Within ωB97M-V//ωB97X-D3(BJ), gaseous NbO (name: niobium monoxide) (remark: not checked against measurements) is found to have a vertical ionization energy of 7.02 eV, a vertical electron affinity of 1.14 eV, an adiabatic electron affinity of 1.16 eV and an anion vertical detachment energy of 1.18 eV.
gaseous Se(SH)2 (name: bis(sulfanyl)selenium) was studied in ωB97M-V//ωB97X-D3(BJ) (remark: not checked against measurements), where its vertical ionization energy equals 9.37 eV, its adiabatic ionization energy equals 8.58 eV, its adiabatic electron affinity equals 1.11 eV and its anion vertical detachment energy equals 2.49 eV.
Within B2GP-PLYP-D3(BJ)//ωB97X-D3(BJ), gaseous FeS2 (name: iron disulfide) (remark: not checked against measurements; a ground state's spin is unsure) is found to have a vertical ionization energy of 9.33 eV, an adiabatic ionization energy (the cation is rearranged) of 7.10 eV, a vertical electron affinity of 3.04 eV and an adiabatic electron affinity of 3.65 eV.
gaseous TiCl(OMe)3 (name: chlorotrimethoxotitanium) was studied in ωB97M-V//ωB97X-D3(BJ) (remark: not checked against measurements), where its vertical ionization energy equals 10.34 eV, its adiabatic ionization energy equals 9.38 eV, its adiabatic electron affinity equals 1.11 eV and its anion vertical detachment energy equals 1.91 eV.
Within PBE0-D3(BJ)//ωB97X-D3(BJ), gaseous BHI (name: hydridoiodoboron) (remark: not checked against measurements) is found to have a vertical ionization energy of 8.36 eV, a vertical electron affinity of 0.57 eV, an adiabatic electron affinity of 0.99 eV and an anion vertical detachment energy of 1.70 eV.
Within CCSD(T)//ωB97X-D3(BJ), gaseous SiH2(SMe) (name: dihydrido(methanethiolato)silicon) (remark: not checked against measurements) is found to have a vertical ionization energy of 7.77 eV, an adiabatic ionization energy of 6.95 eV, a vertical electron affinity of 0.96 eV, an adiabatic electron affinity of 1.69 eV and an anion vertical detachment energy of 2.39 eV.
Within B2GP-PLYP-D3(BJ)//ωB97X-D3(BJ), gaseous FeO(OH) (name: hydroxooxoiron) (remark: not checked against measurements; a ground state's spin is unsure) is found to have a vertical ionization energy of 10.64 eV, a vertical electron affinity of 1.90 eV and an adiabatic electron affinity of 2.02 eV.
Within r2SCAN-D4//ωB97X-D3(BJ), gaseous Ti(O)H2 (name: dihydridooxotitanium) (remark: not checked against measurements) is found to have a vertical ionization energy of 10.37 eV, an adiabatic ionization energy (the cation is rearranged) of 7.39 eV, a vertical electron affinity of 1.38 eV, an adiabatic electron affinity of 1.67 eV and an anion vertical detachment energy of 1.98 eV.
gaseous HfS (name: hafnium monosulfide) was studied in r2SCAN-D4//ωB97X-D3(BJ) (remark: not checked against measurements), where its vertical ionization energy equals 7.34 eV and its adiabatic ionization energy equals 7.31 eV.
gaseous Ir(EtCp)(CO) (name: carbonyl(ethylcyclopentadienyl)iridium) was studied in B2GP-PLYP-D3(BJ)//ωB97X-D3(BJ) (remark: not checked against measurements; a ground state's spin is unsure), where its vertical ionization energy equals 6.91 eV, its adiabatic ionization energy equals 6.65 eV, its vertical electron affinity equals 1.48 eV and its adiabatic electron affinity equals 1.79 eV.
Within ωB97M-V//ωB97X-D3(BJ), gaseous In(allyl)2 (name: bis(allyl)indium) (remark: not checked against measurements) is found to have a vertical ionization energy of 6.66 eV, an adiabatic ionization energy of 5.97 eV, a vertical electron affinity of 1.42 eV, an adiabatic electron affinity of 1.86 eV and an anion vertical detachment energy of 2.10 eV.
Within ωB97M-V//ωB97X-D3(BJ), gaseous HSO2 (name: hydridodioxosulfur) (remark: not checked against measurements) is found to have a vertical ionization energy of 10.64 eV, an adiabatic ionization energy (the cation is rearranged) of 7.78 eV, a vertical electron affinity of 2.01 eV and an anion vertical detachment energy of 2.87 eV.
Within B2GP-PLYP-D3(BJ)//ωB97X-D3(BJ), gaseous SiF(OMe) (name: fluoro(methoxo)silicon) (remark: not checked against measurements) is found to have a vertical ionization energy of 10.06 eV and an adiabatic ionization energy of 9.39 eV.
gaseous Nb(NtBu)(NEt2)3 (name: (tert-butylimido)tris(diethylamido)niobium (TBTDEN)) was studied in PBE0-D3(BJ)//ωB97X-D3(BJ) (remark: not checked against measurements), where its vertical ionization energy equals 6.73 eV, its adiabatic ionization energy equals 6.52 eV, its adiabatic electron affinity equals -0.05 eV and its anion vertical detachment energy equals 0.71 eV.
gaseous SnCl2(OMe) (name: dichloro(methoxo)tin) was studied in ωB97M-V//ωB97X-D3(BJ) (remark: not checked against measurements), where its vertical ionization energy equals 9.27 eV, its adiabatic ionization energy equals 8.33 eV, its vertical electron affinity equals 2.97 eV, its adiabatic electron affinity equals 3.83 eV and its anion vertical detachment energy equals 4.42 eV.
gaseous CoCp(CO) (name: carbonyl(cyclopentadienyl)cobalt) was studied in PBE0-D3(BJ)//ωB97X-D3(BJ), where its vertical ionization energy equals 7.44 eV.